pristine Hf–O bond near the a-HfO2/a-SiO2 interface (structural model 2), 0.9 Å into the amorphous HfO2 from interface 1, total charge 0, reaction: among the atoms of Hf-O + H2, a step that breaks Hf-O and H-H and forms Hf-O, Hf-H, Hf-O and O-H by HSE (remark: one path at one site in one model; may include a change elsewhere in the stack; the end differs between HSE06 and r2SCAN; not checked against measurements) -> energy of the final state relative to the neutral site alone and H2 in the gas 1.30 eV